Computed values

Cs3RhF6 in R-3, neutral Rh_i, 30-atom host supercell, chemical potentials taken from the elemental phases | BLYP (remark: doubtful: it includes the strain energy of another functional's geometry) | E_form 4.65 eV
InAl3N4 in Amm2, neutral V_N (next to 3 Al and 1 In), 32-atom host supercell, chemical potentials taken from the elemental phases | PBEsol | E_form 3.93 eV
ScInAl in P-6m2, neutral In_Sc, 36-atom host supercell, chemical potentials taken from the elemental phases | optB88-vdW (remark: doubtful: it includes the strain energy of another functional's geometry) | E_form 2.02 eV
V2W3N5 in P-6m2, neutral Vac_V, 40-atom host supercell, chemical potentials taken from the elemental phases | r²SCAN | E_form 3.05 eV
MgGa2SnO6 in P-3m1, neutral Ga_Mg, 40-atom host supercell, chemical potentials taken from the elemental phases | mBEEF (remark: doubtful: it includes the strain energy of another functional's geometry) | E_form 1.96 eV
TiNbC in R3m, neutral Ti_i, 24-atom host supercell, chemical potentials taken from the elemental phases | HSE06 (remark: doubtful: it includes the strain energy of another functional's geometry) | E_form 4.68 eV
FeWO4Cl in P4/nmm, neutral Cl interstitial, 28-atom cell, from the pure elements | optB88-vdW (remark: not the ground state; doubtful: it includes the strain energy of another functional's geometry) | E_form 1.42 eV
YbRu2P2 in I4/mmm, neutral Ru_Yb, 25-atom host supercell, chemical potentials taken from the elemental phases | MS-B86bl (remark: doubtful: it includes the strain energy of another functional's geometry) | E_form 4.22 eV